Computed values

| formula | symmetry | system | theory | remark | result |
|---|---|---|---|---|---|
| hexagonal YHf3N4 | P63/mmc | - | DFT (r2SCAN) | - | lattice parameter a 3.235 Å; c-axis length 21.44 Å |
| rhombohedral Ta2NbWC4 | R3m | - | DFT (r2SCAN) | - | E_form -0.49 eV per atom |
| tetragonal CrIr5 (1 1 0) | P4/mmm | 7.6 Å film | EV93 | - | density of states within about 0.2 eV of the Fermi energy 1.433 states/eV per atom; spin polarization near E_F 8.35 %; largest atomic spin magnetic moment 2.872 μ_B |
| orthorhombic Sr3Pd4Sb4 | Pmmm | point defect Sr_Sb⁰ (3-fold site), 33-atom cell | DFT (r2SCAN) | - | density of states within about 0.4 eV of the Fermi energy 0.289 states/eV per atom |
| rhombohedral Pt3AuSb8 (0001) | R-3 | 7.5 Å film | DFT (r2SCAN) | - | average nearest-neighbor distance 2.662 Å; film thickness (nucleus to nucleus) 6.468 Å; shortest interatomic distance 2.626 Å |
| Zr4Zn3Al | P4/mmm | neutral Al-on-Zn antisite (site 1 of 2), 32-atom cell, from the pure elements | DFT (r2SCAN) | - | formation energy -0.34 eV |
| Ba7CaPb16 | Pm | - | DFT (r2SCAN) | - | density 7.913 g/cm³; average nearest-neighbor distance 3.269 Å; lattice parameter a 9.881 Å; unit-cell parameter b 7.406 Å; c-axis length 12.38 Å; cell angle beta (conventional cell) 90.44 degrees |
| tetragonal Ti2TaSn | P4/mmm | - | hybrid DFT (HSE06) | - | computed energy gap 0.00 eV |
| La2YLuO4Te2 | Amm2 | - | r2SCAN+rVV10 | - | volume 20.2 Å3/atom |
| monoclinic In6GaP4As3 | Cm | point defect Va_As⁰ (next to 1 Ga and 3 In), 42-atom cell | DFT (r2SCAN) | doubtful: the moment doesn't fit the electron count, so bands are partly filled on this k-mesh | net spin magnetization integrated over the cell 0.875 μ_B; largest atomic spin magnetic moment 0.094 μ_B |
| cubic Ti3Mn4Cr | Im-3m | - | DFT (r2SCAN) | doubtful | volume 15.4 Å3/atom |
| monoclinic ordered Zr0.4Ti0.6O | C2/m | - | MACE-MPA-0 (machine-learned potential) | - | K_0 167 GPa |